HSE06+D3(BJ) gives a V_O–2H complex near the a-HfO$_2$/monolayer MoS$_2$ interface (depth in a-HfO$_2$ = 1.1 Å, relative to interface 1) (remark: one site in one model; one charge is only metastable; the passivant doesn't stay bonded at the defect; the defect moves or rebonds away from this site; this method missed its lab check) a Fermi level at the +4/+2 charge-state crossover, relative to the monolayer MoS$_2$ VBM of 2.15 eV.